Simulation summary

low-density amorphous structure of InGaZnO4 at 5.53 grams per cubic centimetre, O atom (bonded to 2 In and 1 Ga; 2.87 Å from the defect) at interstitial H (charge -1; as H on metal; nearest metals Ga at 1.6 Å, Zn at 1.7 Å, Ga at 3.1 Å, Ga at 3.1 Å and Ga at 3.1 Å) / HSE06 on r2SCAN geometries (remark: such values missed their lab check; a learned potential made the glass; usually not the lowest form at this charge) / ¹⁷O C_Q: 4.49 MHz